Calculated properties

Within N12, CsPd2F5 (C2/m) is found to have an electronic density of states near the Fermi level (within about 0.4 eV) of 0.543 states/eV per atom.
A neutral missing W atom (6-fold site) in Ta2WAlC2 (P3m1) (48 atoms per supercell) was studied in TASK, where its electronic density of states near the Fermi level (within about 0.4 eV) equals 0.239 states/eV per atom.
Pu2O2ICl (P4mm) was studied in r²SCAN (remark: doubtful: the cell isn't fully relaxed), where its electronic density of states near the Fermi level (within about 0.4 eV) equals 1.107 states/eV per atom, its spin polarization P close to the Fermi level equals 100 %, its largest atomic spin magnetic moment equals 4.431 μ_B and its alloy formation enthalpy from the P4/nmm parent compounds PuOCl and PuOI equals 48.09 meV/atom.
Ru2CoPtAl4 (Cmmm) was studied in LDA, where its electronic density of states near the Fermi level (within about 0.4 eV) equals 0.463 states/eV per atom and its largest atomic spin magnetic moment equals 0.001 μ_B.
P at the Se position (site 2 of 2) in Nb2MoSe2Te4 (P3m1) (dopant: P, 12.5%) was studied in rVV10 (remark: doubtful: the cells may differ in a second way, such as a distortion that only some of them made, so their differences needn't come from the stated change), where its electronic density of states near the Fermi level (within about 0.4 eV) equals 0.671 states/eV per atom.
A neutral O interstitial in CsCl-type CaPd (32 atoms per supercell) was studied in HSE03, where its electronic density of states near the Fermi level (within about 0.4 eV) equals 0.307 states/eV per atom.
Within LDA, Ba4Sr2AlGaO2 (I4/mmm) is found to have an electronic density of states near the Fermi level (within about 0.4 eV) of 0.661 states/eV per atom.
Pt at the Al position in Cr3Si-type triniobium aluminide (dopant: Pt, 12.5%) was studied in r²SCAN, where its electronic density of states near the Fermi level (within about 0.4 eV) equals 1.096 states/eV per atom.
A neutral B vacancy in InBPAs (Pmm2) (32-atom cell) was studied in HSE, where its electronic density of states near the Fermi level (within about 0.4 eV) equals 0.199 states/eV per atom.
La8SbP3Te4 (R-3m) was studied in v2-sregTM, where its electronic density of states near the Fermi level (within about 0.4 eV) equals 0.427 states/eV per atom.
Bi at the Ge position in a sheet of TaGeTe4 (substituted fraction x = 1/6) was studied in HISS (remark: doubtful: the cells may differ in a second way, such as a distortion that only some of them made, so their differences needn't come from the stated change), where its electronic density of states near the Fermi level (within about 0.4 eV) equals 0.176 states/eV per atom.
A neutral Ir vacancy in CrIr2Rh (I4/mmm) (32-atom cell) was studied in GGA-PBEsol, where its electronic density of states near the Fermi level (within about 0.4 eV) equals 1.070 states/eV per atom, its spin polarization P close to the Fermi level equals 13.49 %, its net μ_spin per cell equals 8.602 μ_B and its largest atomic spin magnetic moment equals 1.452 μ_B.
Within vdW-DF3-opt1, Nb3Mo3CuAl (R3) is found to have an electronic density of states near the Fermi level (within about 0.4 eV) of 1.096 states/eV per atom.
Within HSE, a neutral Co vacancy (4-fold site) in Ti4Co7Ge6 (Im-3m) (34-atom cell) (remark: doubtful: the average over energy may be far from the value at the Fermi level itself, and can even change the other way) is found to have an electronic density of states near the Fermi level (within about 0.4 eV) of 0.385 states/eV per atom.
Within HSE, In at the Al position (4-fold site) in CaPtAl4 (P2_1/m) (substituted fraction x = 1/16) is found to have an electronic density of states near the Fermi level (within about 0.4 eV) of 0.271 states/eV per atom.
A neutral V vacancy in V3P (Pm-3n) (32-atom cell) was studied in r²SCAN (remark: doubtful: the average over energy may be far from the value at the Fermi level itself, and can even change the other way), where its electronic density of states near the Fermi level (within about 0.4 eV) equals 0.673 states/eV per atom.
FePtPdCu (I-4m2) was studied in r²SCAN, where its electronic density of states near the Fermi level (within about 0.4 eV) equals 0.403 states/eV per atom, its spin polarization P close to the Fermi level equals -39.58 % and its largest atomic spin magnetic moment equals 3.467 μ_B.
A 2D form of copper carbodiimide (CuCN2) (Cmcm) (2L) was studied in r²SCAN (remark: doubtful), where its electronic density of states near the Fermi level (within about 0.4 eV) equals 0.198 states/eV per atom.
Within HSEsol, Pd6Au2Ag (C2/m) is found to have an electronic density of states near the Fermi level (within about 0.4 eV) of 0.727 states/eV per atom.
CaCu4P2 (R-3m) was studied in rVV10, where its electronic density of states near the Fermi level (within about 0.4 eV) equals 0.205 states/eV per atom.
Within r²SCAN, PtNiAgAl3 (P3m1) is found to have an electronic density of states near the Fermi level (within about 0.4 eV) of 0.339 states/eV per atom.
Within LDA, Mn substituting for Mo in Nb3Mo (Fm-3m) (1 in 8) is found to have an electronic density of states near the Fermi level (within about 0.4 eV) of 1.084 states/eV per atom.
A neutral missing Ag atom (5-fold site) in Ba2AuAg3Sn4 (P-4m2) (30 atoms per supercell) was studied in HSE, where its electronic density of states near the Fermi level (within about 0.4 eV) equals 0.427 states/eV per atom.
Within HSE, a neutral Si-on-Zn antisite defect (4-fold site) in Ca2Zn6Si3 (P31m) (33 atoms per supercell) is found to have an electronic density of states near the Fermi level (within about 0.4 eV) of 0.154 states/eV per atom.